Calculations on orthorhombic GeHoNi [Pnma] (temperature: 1200, phases: crystal) with r2SCAN meta-GGA yield a DFT-MD volume of the crystalline solid at 1200 K of 18.22 A^3/atom.